Calculated properties

Formula	Space group	Functional	Energy of formation [eV per atom]
KPbTlBr₆	#149	HSE06	-1.1
Y₂SbTe	#123	LDA	-1.4